DFT results

Cd4HfSiO8 in P2/m, #10 / evGW@r2SCAN / calculated smallest direct gap: 3.016 eV